Simulation summary

compound, symmetry, system, method, result
NaSc₂Zr₂C₃Cl₂, R3̄m, -, r2SCAN+rVV10, atomic volume 15.2 Å³/atom
LuTa₄Re₃Os₂ intermetallic, R3̄m, -, r2SCAN meta-GGA, net magnetic moment μ 0.00 μB/atom
La₇Rh₆ intermetallic, P6₃/m, -, r2SCAN meta-GGA, volumetric mass density 7.59 g/cm3; energy above the convex hull of competing phases 4 meV per atom; crystal binding energy relative to isolated atoms 5.39 eV/atom; DOS at the Fermi level 0.52 per eV per atom
La₃Pd₃O₁₁ (lanthanum palladium oxide), Pn3̄, -, r2SCAN meta-GGA, volumetric mass density 7.15 g/cm3; energy above the convex hull of competing phases -11 meV per atom; crystal binding energy relative to isolated atoms 5.23 eV/atom; DOS at the Fermi level 0.38 per eV per atom
SrCu₂Al₂ intermetallic, I4/mmm, (213) surface, r2SCAN meta-GGA, workfunction 3.57 eV
Fe3Co2Al3, R3m, -, r2SCAN meta-GGA, net magnetic moment μ 0.00 μB/atom
Ba₃CaS₄ (barium calcium sulfide), Cmmm, -, r2SCAN+rVV10, net magnetic moment μ 0.00 μB/atom
Al₂Hf₂O₇ (aluminum hafnium oxide), Fd3̄m, -, r2SCAN meta-GGA, calculated electronic band gap 3.61 eV
SnN₂ (tin nitride), Pa3̄, -, HSE06 hybrid DFT, calculated minimum direct band gap 2.66 eV
Na₃CuF₆ (sodium copper fluoride), R3̄, -, r2SCAN+U, flatness of the equilibrium crystal shape 1; equilibrium crystal shape (ECS) elongation 1.04
MgPdTeO₆, P321, -, r2SCAN meta-GGA, calculated minimum direct band gap 1.45 eV
Ta₂TeO₈, P2₁/c, -, r2SCAN meta-GGA, calculated minimum direct band gap 2.27 eV
GaPHF, P3̄m1, -, r2SCAN+rVV10, atomic volume 17.2 Å³/atom
PbAl₄O₇ (lead aluminum oxide), C2/c, compare: mixture, GGA-PBEsol, volume calculated with the PBEsol functional 13.28 Å³/atom; PBEsol formation energy -2.705 eV/atom
yttrium orthoaluminate perovskite, -, -, an estimate of Ce³⁺'s light (r2SCAN+U ΔSCF and a learned potential's force constants), estimated Ce³⁺ Stokes shift 0.18 eV; estimated FWHM of each of the two Ce³⁺ emission bands at 300 K 175 meV
Li₃Sr₂Bi intermetallic, R3̄m, -, r2SCAN+rVV10, volumetric mass density 3.78 g/cm3; energy above the convex hull of competing phases 147 meV per atom; crystal binding energy relative to isolated atoms 2.24 eV/atom; DOS at the Fermi level 0.41 per eV per atom
ZrIr2Zn, P4/mmm, (111) surface, r2SCAN meta-GGA, workfunction 4.73 eV
BaSrPdTiO₆, F4̄3m, neutral O vacancy, r2SCAN meta-GGA, change in net magnetic moment per vacancy 0.00 μB
Zr7Ni4Pd21, P63/mmc, -, r2SCAN meta-GGA, rigidity modulus 79 GPa; modulus of elasticity in tension 207 GPa
RhCdSn intermetallic, F4̄3m, -, r2SCAN meta-GGA, ΔHf -0.27 eV/atom
Cs₁₁La₁₃N₂Se₁₈S₅, Pm, -, r2SCAN meta-GGA, rigidity modulus 19 GPa; modulus of elasticity in tension 47 GPa
Gd2Ge2O7, C2/m, -, HSE06 hybrid DFT, calculated electronic band gap 5.78 eV
CsLiAl4Sb2Te4, Imm2, -, HSE06 hybrid DFT, calculated electronic band gap 1.81 eV
LiScGeO₄, P4₁22, -, r2SCAN meta-GGA, net magnetic moment μ 0.00 μB/atom